[r2SCAN] amorphous InGaZnO4 of low density (5.24 g/cm³), O atom (bonded to 2 In and 2 Zn; 3.64 Å from the defect) at interstitial H (charge -1; as a hydroxyl; nearest metals Ga at 2.6 Å, In at 2.7 Å, In at 2.7 Å, In at 2.9 Å and Zn at 3.0 Å) (remark: not checked against measurements; a learned potential made the glass; metals trap two of the electrons, and in HSE06 such forms are almost never as stable as charge +1; includes a lasting rearrangement of the glass; without the cell's charged background, about 0.2 eV higher per unit of positive charge; with the core hole its sign may differ): O 1s binding energy shift in the initial-state approximation, relative to the O mean in the pristine film = -0.28 eV, defect-induced initial-state shift in the O 1s binding energy of the same atom = -0.13 eV